Simulation summary

GGA-PBE run on trigonal CdZn2Se3 in P3m1, No. 156, [11-20] axis strained uniaxially by +0.5% finished: orientationally averaged effective hole mass (harmonic average) = 0.250 m_0, energy relative to the unstrained structure = 0.115 meV per atom, uniaxial stress σ (positive in tension) = 0.281 GPa
GGA-PBEsol run on Sc2InGaO6 in P-3m1 finished: orientationally averaged effective hole mass (harmonic average) = 0.676 m_0, G_Hill = 44.17 GPa, E_VRH = 121.8 GPa, elastic stiffness constant C11 = 250.6 GPa, elastic stiffness constant C12 = 210.1 GPa
r2SCAN+D3(BJ) run on hexagonal ordered In0.5Ga0.5S in P63mc, No. 186, biaxially strained by +3% in the (0001) plane finished: orientationally averaged effective hole mass (harmonic average) = 0.343 m_0, energy relative to the unstrained structure = 14.49 meV per atom, direction-averaged in-plane stress σip (positive for tension) = 3.187 GPa
vdW-DF-cx run on Y2GeSiO7 in Cm, +0.75% uniaxial strain along [001] (remark: doubtful) finished: orientationally averaged effective hole mass (harmonic average) = 3.247 m_0
GGA-PBEsol run on trigonal Li2AuCl3 in P-3m1, No. 164 finished: orientationally averaged effective hole mass (harmonic average) = 1.173 m_0
GGA-PBEsol run on tetragonal Cs3MnBr5 in I4/mcm, No. 140 (remark: doubtful) finished: orientationally averaged effective hole mass (harmonic average) = 2.122 m_0
GGA-PBEsol run on rhombohedral LaLuO3 in R-3c, No. 167, pressure: 16 GPa finished: orientationally averaged effective hole mass (harmonic average) = 0.931 m_0
AM05 run on tetragonal TiGeO4 in P-421m, No. 113, at the lattice parameters of SnGeO4 finished: orientationally averaged effective hole mass (harmonic average) = 1.764 m_0
mBJ run on K2CaC2O6 in R-3m, +3% biaxial strain in the (0001) plane, other dimensions held (remark: doubtful) finished: orientationally averaged effective hole mass (harmonic average) = 3.485 m_0
GGA-PBE run on InAlO3 in R3c, +0.5% biaxial strain in the (0001) plane (remark: doubtful) finished: orientationally averaged effective hole mass (harmonic average) = 2.898 m_0
r²SCAN run on Cs2ZrBr3I3 in R3m finished: orientationally averaged effective hole mass (harmonic average) = 0.820 m_0
SCAN run on triclinic CHfSiO6 in P1, No. 1, biaxially strained by +1% in the (100) plane finished: orientationally averaged effective hole mass (harmonic average) = 2.574 m_0
optB86b-vdW run on monoclinic HfGeSi2O8 in Pm, No. 6, biaxially strained by +1.5% in the (010) plane finished: orientationally averaged effective hole mass (harmonic average) = 1.713 m_0
GGA-PBEsol run on triclinic Ag3VO4 in P-1, No. 2, biaxially strained by +1% in the (001) plane (remark: doubtful: it relaxed to a cell whose proportions differ from the given one's by over 8%) finished: orientationally averaged effective hole mass (harmonic average) = 1.101 m_0, energy relative to the unstrained structure = 0.282 meV per atom, direction-averaged in-plane stress σip (positive for tension) = 0.533 GPa
RPBE run on orthorhombic SrH2, biaxially strained by -3.6% in the (001) plane (remark: doubtful) finished: orientationally averaged effective hole mass (harmonic average) = 2.608 m_0
r²SCAN run on hexagonal InGaO3 in P63/mmc, No. 194 finished: orientationally averaged effective hole mass (harmonic average) = 1.610 m_0